{"compound": "Rb2CaMgAs2", "space_group": "P-4m2", "method": "LDA (VWN)", "me* [mₑ]": 0.14}
{"compound": "YbCl2", "space_group": "P-3m1", "method": "HSE06+D3", "me* [mₑ]": 0.39}
{"compound": "Sn3Cd2S5", "space_group": "R3m", "method": "vdW-DF-C09", "me* [mₑ]": 0.26}
{"compound": "SrPbSn2O6", "space_group": "I-42m", "system": "(100) plane strained biaxially by +1.5%", "method": "WC", "me* [mₑ]": 0.42}
{"compound": "LiFeBr2I2", "space_group": "C2", "system": "(001) plane strained biaxially by -0.75%", "method": "vdW-DF2", "me* [mₑ]": 6.53}
{"compound": "Cs2AuH5", "space_group": "I4mm", "system": "(001) plane strained biaxially by -3%", "method": "GGA-PBEsol", "me* [mₑ]": 0.68}
{"compound": "MgZrS2", "space_group": "P63/mmc", "method": "SCAN", "me* [mₑ]": 0.57}
{"compound": "PbZrO3", "space_group": "Amm2", "method": "WC", "me* [mₑ]": 0.34}
{"compound": "C10H4F2O2Se", "space_group": "Pnma", "method": "r2SCAN+rVV10", "me* [mₑ]": 2.40}
{"compound": "orthorhombic BaTiO3", "system": "strained +4.5% in shear between [010] and [100]", "method": "DFT-LDA", "me* [mₑ]": 0.81, "lab value": "unstrained BaTiO3 (P4mm): electron mass = 6.5 m_e"}
{"compound": "Li4CdN2", "space_group": "C2/m", "system": "(0001) plane strained biaxially by +1.2%", "method": "DFT-LDA", "remark": "doubtful", "me* [mₑ]": 0.62}
{"compound": "B4P3Bi", "space_group": "I-42m", "method": "HSE", "me* [mₑ]": 0.22}
{"compound": "C6H14O5", "space_group": "C2", "system": "under an applied pressure of 6 GPa", "method": "r2SCAN+rVV10", "remark": "doubtful", "me* [mₑ]": 2.66}
{"compound": "MgGeO3 ilmenite", "system": "uniaxial [1-100] strain of -1.5%", "method": "r²SCAN", "me* [mₑ]": 0.36}
{"compound": "H4GeNBr3", "space_group": "R3", "method": "r2SCAN+D3(BJ)", "remark": "doubtful: two programs disagree under rev-vdW-DF2", "me* [mₑ]": 0.58}
{"compound": "KNbO3", "space_group": "Pm-3m", "system": "at 12 GPa", "method": "r²SCAN", "me* [mₑ]": 0.40}
{"compound": "La2WO6", "space_group": "Pmn21", "system": "-2.25% biaxial strain in the (001) plane, other dimensions held", "method": "GGA-PBEsol", "me* [mₑ]": 1.49}
{"compound": "InSH", "space_group": "Pm", "system": "uniaxial [001] strain of +2%", "method": "rev-vdW-DF2", "me* [mₑ]": 0.30}
{"compound": "BaB2GeO6", "space_group": "R-3", "method": "DFT-LDA", "me* [mₑ]": 1.22}
{"compound": "GaSbO4", "space_group": "C2/m", "method": "GGA-PBEsol", "me* [mₑ]": 0.23}
{"compound": "ordered Hf0.5Zr0.5Mo2O8", "space_group": "C2", "system": "(001) plane strained biaxially by -1%", "method": "GGA-PBEsol", "me* [mₑ]": 1.60}
{"compound": "As2SeTe2", "space_group": "R-3m", "method": "optB88-vdW", "me* [mₑ]": 0.08}
{"compound": "Li3GaN2", "space_group": "Ia-3", "method": "HSE", "me* [mₑ]": 0.34}
{"compound": "C14H16N2S6", "space_group": "P-1", "system": "at 4 GPa", "method": "r2SCAN+D3(BJ)", "me* [mₑ]": 1.36}
{"compound": "Sn5Ge3O8", "space_group": "I4mm", "system": "on the lattice of Pb5Ge3O8", "method": "DFT-LDA", "me* [mₑ]": 0.36}
{"compound": "BeMg3Se2Te2", "space_group": "Pmm2", "method": "TASK", "me* [mₑ]": 0.51}
{"compound": "C3Cl3BrN2S3", "space_group": "P21/m", "method": "rVV10", "me* [mₑ]": 3.04}
{"compound": "C4H10Se", "space_group": "P21", "system": "under an applied pressure of 4 GPa", "method": "optB88-vdW", "me* [mₑ]": 1.01}
{"compound": "C2N2S2Se", "space_group": "Pnma", "system": "+3.6% biaxial strain in the (001) plane", "method": "r2SCAN+D3(BJ)", "me* [mₑ]": 0.82}
{"compound": "RbBiCl6", "space_group": "R-3m", "method": "r²SCAN", "me* [mₑ]": 0.57}
{"compound": "CaAg2S2", "space_group": "P-3m1", "system": "under an applied pressure of 20 GPa", "method": "HSE03", "me* [mₑ]": 0.24}
{"compound": "CsKO2", "space_group": "C2/c", "method": "LAK", "me* [mₑ]": 1.01}